Calculated properties

At the r2SCAN+rVV10 level, tetragonal SnK₄S₄ (space group P4₂/nmc, No. 137) shows a Vzz(K) of -1.43 ×10²¹ V/m², an EFG asymmetry parameter η at the K site of 0.78, a magnitude of CQ(K) of 2.09 MHz, a highest pure quadrupole resonance frequency of potassium of 1.14 MHz, a Vzz(Sn) of -0.46 ×10²¹ V/m² and an EFG asymmetry parameter η at the Sn site of 0.00.

At the DFT (r2SCAN) level, rhombohedral RuCaBa₃O₆ (space group R3̄c, No. 167) shows a Vzz(O) of 6.39 ×10²¹ V/m², an EFG asymmetry parameter η at the O site of 0.48, a magnitude of CQ(O) of 3.96 MHz and a highest pure quadrupole resonance frequency of oxygen of 1.14 MHz.

According to DFT (r2SCAN), Hf2TiRh9 (space group P4/mmm) has a Vzz(Ti) of -0.21 ×10²¹ V/m², an EFG asymmetry parameter η at the Ti site of 0.00, a magnitude of CQ(Ti) of 1.24 MHz and a highest pure quadrupole resonance frequency of titanium of 0.265 MHz.

According to r2SCAN+U+rVV10, monoclinic Cu₃Pb₃Sr₃O₈Cl (space group Pm, No. 6) has a Vzz(Cl) of 0.38 ×10²¹ V/m², an EFG asymmetry parameter η at the Cl site of 0.91, a magnitude of CQ(Cl) of 0.751 MHz and a highest pure quadrupole resonance frequency of chlorine of 0.424 MHz.

According to DFT (r2SCAN), KTaMoO6 (space group P3) has a Vzz(K) of -0.91 ×10²¹ V/m², an EFG asymmetry parameter η at the K site of 0.00, a magnitude of CQ(K) of 1.33 MHz, a highest pure quadrupole resonance frequency of potassium of 0.666 MHz, a Vzz(Ta) of 15.4 ×10²¹ V/m² and an EFG asymmetry parameter η at the Ta site of 0.00.

According to DFT (r2SCAN), tetragonal AlIn₃Zn₄Sr₂ (space group P4̄m2, No. 115) has a Vzz(Sr) of 2.22 ×10²¹ V/m², an EFG asymmetry parameter η at the Sr site of 0.14, a magnitude of CQ(Sr) of 16.4 MHz, a highest pure quadrupole resonance frequency of strontium of 2.73 MHz, a Vzz(Al) of -1.59 ×10²¹ V/m² and an EFG asymmetry parameter η at the Al site of 0.00.

At the r2SCAN+rVV10 level, tetragonal GaPSe₄ (space group P4̄2c, No. 112) shows a Vzz(Ga) of -2.42 ×10²¹ V/m², an EFG asymmetry parameter η at the Ga site of 0.05, a magnitude of CQ(Ga) of 10.0 MHz, a highest pure quadrupole resonance frequency of gallium of 5.00 MHz, a Vzz(P) of 0.199 ×10²¹ V/m² and an EFG asymmetry parameter η at the P site of 0.18.

At the r2SCAN+U level, orthorhombic W₂V₃O₁₂ (space group Pbcn, No. 60) shows a Vzz(W) of 3.40 ×10²¹ V/m² and an EFG asymmetry parameter η at the W site of 0.61.

According to DFT (r2SCAN), LaYNi2Al4 (space group Amm2) has a Vzz(La) of -12.9 ×10²¹ V/m², an EFG asymmetry parameter η at the La site of 0.97, a magnitude of CQ(La) of 64.2 MHz, a highest pure quadrupole resonance frequency of lanthanum of 12.4 MHz, a Vzz(Y) of -8.75 ×10²¹ V/m² and an EFG asymmetry parameter η at the Y site of 0.81.

According to DFT (r2SCAN), tetragonal Rh₂Mg₂Y (space group P4/mbm, No. 127) has a Vzz(Y) of 12.0 ×10²¹ V/m², an EFG asymmetry parameter η at the Y site of 0.00, a Vzz(Mg) of -0.71 ×10²¹ V/m², an EFG asymmetry parameter η at the Mg site of 0.26, a magnitude of CQ(Mg) of 3.40 MHz and a highest pure quadrupole resonance frequency of magnesium of 1.01 MHz.

At the DFT (r2SCAN) level, tetragonal BeTl₂GeS₄ (space group I4̄, No. 82) shows a Vzz(Be) of 0.24 ×10²¹ V/m², an EFG asymmetry parameter η at the Be site of 0.00, a magnitude of CQ(Be) of 0.312 MHz, a highest pure quadrupole resonance frequency of beryllium of 0.156 MHz, a Vzz(Ge) of 3.09 ×10²¹ V/m² and an EFG asymmetry parameter η at the Ge site of 0.00.

At the DFT (r2SCAN) level, Dy2RuB6 (space group Pbam) shows a Vzz(Ru) of -3.14 ×10²¹ V/m², an EFG asymmetry parameter η at the Ru site of 0.23, a magnitude of CQ(Ru) of 34.9 MHz and a highest pure quadrupole resonance frequency of ruthenium of 10.4 MHz.

According to DFT (r2SCAN), monoclinic AuAg₂IrBa₈ (space group P2/m, No. 10) has a Vzz(Ag) of 2.43 ×10²¹ V/m² and an EFG asymmetry parameter η at the Ag site of 0.72.

According to DFT (r2SCAN), orthorhombic Re₂PuSiC (space group Cmcm, No. 63) has a Vzz(Re) of 14.4 ×10²¹ V/m², an EFG asymmetry parameter η at the Re site of 0.82, a magnitude of CQ(Re) of 674 MHz, a highest pure quadrupole resonance frequency of rhenium of 183 MHz, a Vzz(Si) of 1.45 ×10²¹ V/m² and an EFG asymmetry parameter η at the Si site of 0.53.

According to r2SCAN+rVV10, rhombohedral ZnRb₂Cs₂P₂ (space group R3̄m, No. 166) has a Vzz(Cs) of -0.74 ×10²¹ V/m², an EFG asymmetry parameter η at the Cs site of 0.00, a magnitude of CQ(Cs) of 0.062 MHz, a highest pure quadrupole resonance frequency of cesium of 0.013 MHz, a Vzz(Rb) of 7.01 ×10²¹ V/m² and an EFG asymmetry parameter η at the Rb site of 0.00.

At the DFT (r2SCAN) level, tetragonal Sn₃Au₄AgBa₂ (space group P4̄m2, No. 115) shows a Vzz(Ba) of -1.71 ×10²¹ V/m², an EFG asymmetry parameter η at the Ba site of 0.36, a magnitude of CQ(Ba) of 9.75 MHz, a highest pure quadrupole resonance frequency of barium of 4.98 MHz, a Vzz(Ag) of 7.73 ×10²¹ V/m² and an EFG asymmetry parameter η at the Ag site of 0.00.

At the DFT (r2SCAN) level, orthorhombic Pt₃Fe (space group Pmmn, No. 59) shows a Vzz(Fe) of -1.75 ×10²¹ V/m² and an EFG asymmetry parameter η at the Fe site of 0.48.

According to r2SCAN+rVV10, Zn4InSe5 (space group R3m) has a Vzz(In) of -5.85 ×10²¹ V/m², an EFG asymmetry parameter η at the In site of 0.00, a magnitude of CQ(In) of 109 MHz and a highest pure quadrupole resonance frequency of indium of 18.2 MHz.

According to DFT (r2SCAN), orthorhombic Zn₂OF₂ (space group Ibam, No. 72) has a Vzz(Zn) of 5.89 ×10²¹ V/m², an EFG asymmetry parameter η at the Zn site of 0.48, a magnitude of CQ(Zn) of 17.4 MHz, a highest pure quadrupole resonance frequency of zinc of 5.01 MHz, a Vzz(O) of -2.69 ×10²¹ V/m² and an EFG asymmetry parameter η at the O site of 0.48.

According to DFT (r2SCAN), ScHf5Fe4 (space group P4/mmm) has a Vzz(Sc) of -0.93 ×10²¹ V/m², an EFG asymmetry parameter η at the Sc site of 0.00, a magnitude of CQ(Sc) of 4.95 MHz and a highest pure quadrupole resonance frequency of scandium of 1.06 MHz.

According to r2SCAN+rVV10, La2RhBi4 (space group P-4m2) has a Vzz(La) of 3.18 ×10²¹ V/m², an EFG asymmetry parameter η at the La site of 0.63, a magnitude of CQ(La) of 15.8 MHz, a highest pure quadrupole resonance frequency of lanthanum of 3.25 MHz, a Vzz(Rh) of 4.20 ×10²¹ V/m² and an EFG asymmetry parameter η at the Rh site of 0.00.

At the DFT (r2SCAN) level, tetragonal AlCuTi₂ (space group P4/mmm, No. 123) shows a Vzz(Ti) of 1.78 ×10²¹ V/m², an EFG asymmetry parameter η at the Ti site of 0.09, a magnitude of CQ(Ti) of 10.7 MHz, a highest pure quadrupole resonance frequency of titanium of 2.28 MHz, a Vzz(Cu) of -3.74 ×10²¹ V/m² and an EFG asymmetry parameter η at the Cu site of 0.10.

At the DFT (r2SCAN) level, LaNb2Ni9 (space group R-3m) shows a Vzz(La) of -0.49 ×10²¹ V/m², an EFG asymmetry parameter η at the La site of 0.00, a magnitude of CQ(La) of 2.45 MHz, a highest pure quadrupole resonance frequency of lanthanum of 0.524 MHz, a Vzz(Nb) of 5.12 ×10²¹ V/m² and an EFG asymmetry parameter η at the Nb site of 0.00.

According to DFT (r2SCAN), PdPtZn3 (space group Cmcm) has a Vzz(Pd) of -1.08 ×10²¹ V/m², an EFG asymmetry parameter η at the Pd site of 0.05, a magnitude of CQ(Pd) of 17.2 MHz and a highest pure quadrupole resonance frequency of palladium of 5.15 MHz.

According to DFT (r2SCAN), LaCeMn2Sb2O2 (space group P4mm) has a Vzz(La) of 10.8 ×10²¹ V/m², an EFG asymmetry parameter η at the La site of 0.12, a magnitude of CQ(La) of 54.0 MHz, a highest pure quadrupole resonance frequency of lanthanum of 11.6 MHz, a Vzz(Mn) of 1.12 ×10²¹ V/m² and an EFG asymmetry parameter η at the Mn site of 0.12.

At the DFT (r2SCAN) level, Ba3CaIr2O9 (space group C2/c) shows a Vzz(Ca) of 0.24 ×10²¹ V/m², an EFG asymmetry parameter η at the Ca site of 0.08, a magnitude of CQ(Ca) of 0.233 MHz and a highest pure quadrupole resonance frequency of calcium of 0.050 MHz.

At the DFT (r2SCAN) level, BaAg2Ga5 (space group Immm) shows a Vzz(Ba) of -3.21 ×10²¹ V/m², an EFG asymmetry parameter η at the Ba site of 0.23, a magnitude of CQ(Ba) of 18.3 MHz, a highest pure quadrupole resonance frequency of barium of 9.24 MHz, a Vzz(Ag) of 3.34 ×10²¹ V/m² and an EFG asymmetry parameter η at the Ag site of 0.12.

At the DFT (r2SCAN) level, orthorhombic Zr₂AcLiN₄ (space group Cmcm, No. 63) shows a Vzz(Zr) of -5.41 ×10²¹ V/m², an EFG asymmetry parameter η at the Zr site of 0.68, a magnitude of CQ(Zr) of 23.0 MHz and a highest pure quadrupole resonance frequency of zirconium of 6.42 MHz.

At the r2SCAN+U level, trigonal VSnSrF₆ (space group P3̄1c, No. 163) shows a Vzz(V) of 0.68 ×10²¹ V/m², an EFG asymmetry parameter η at the V site of 0.00, a magnitude of CQ(V) of 0.855 MHz, a highest pure quadrupole resonance frequency of vanadium of 0.183 MHz, a Vzz(F) of 5.13 ×10²¹ V/m² and an EFG asymmetry parameter η at the F site of 0.56.

According to DFT (r2SCAN), Ca3Cu2Zn2As4 (space group P-3m1) has a Vzz(Cu) of 9.62 ×10²¹ V/m², an EFG asymmetry parameter η at the Cu site of 0.00, a magnitude of CQ(Cu) of 51.2 MHz, a highest pure quadrupole resonance frequency of copper of 25.6 MHz, a Vzz(Zn) of 0.92 ×10²¹ V/m² and an EFG asymmetry parameter η at the Zn site of 0.00.

According to r2SCAN+rVV10, PdSeS (space group P212121) has a Vzz(Se) of 40.1 ×10²¹ V/m², an EFG asymmetry parameter η at the Se site of 0.41, a Vzz(S) of 17.1 ×10²¹ V/m², an EFG asymmetry parameter η at the S site of 0.58, a magnitude of CQ(S) of 28.8 MHz and a highest pure quadrupole resonance frequency of sulfur of 15.2 MHz.

At the DFT (r2SCAN) level, tetragonal Ru₂USi₂ (space group I4/mmm, No. 139) shows a Vzz(Ru) of 2.37 ×10²¹ V/m², an EFG asymmetry parameter η at the Ru site of 0.00, a magnitude of CQ(Ru) of 26.3 MHz, a highest pure quadrupole resonance frequency of ruthenium of 7.90 MHz, a Vzz(Si) of 1.81 ×10²¹ V/m² and an EFG asymmetry parameter η at the Si site of 0.00.